Simulation summary

Crystal	Space group	Theory	Formation energy from the elements [eV/atom]	observed
RbRa2Nb3O10	P1	HSE	-2.77	-
LiNbRuIn	F-43m	r²SCAN	-0.21	-
titanous chloride (TiCl3)	C2/m	r2SCAN+rVV10	-1.87	TiCl3 (BiI3 type, R-3): formation enthalpy -172.5 kcal/mol (298 K)
Li5BiS4	R3m	r2SCAN+rVV10	-1.23	-
silicon(IV) oxide (SiO2)	P6222	r²SCAN	-3.01	SiO2 (alpha, P3121): formation enthalpy -910.94 kJ/mol (298 K)
Eu2SiS4	P21/m	r²SCAN	-1.73	-
B19 MoRh	Pmma	r²SCAN	-0.19	-
TlPtO3	Fd-3m	r²SCAN	-0.68	-
RbLiSb2O6	P63/mcm	r2SCAN+rVV10	-1.85	-
Li2SrCa2O4	R-3m	r²SCAN	-2.72	-
AgHgSBr	Pmma	HSE06+D3	-0.35	-
SmRhBi	P-62m	r²SCAN	-0.84	-
ScTa4N5	I4/m	r²SCAN	-1.32	-
MgAl2Se4	P3m1	HSEsol	-1.11	-
ScHfGe4	Amm2	r²SCAN	-0.54	-
MgNiGe	Imma	r²SCAN	-0.26	-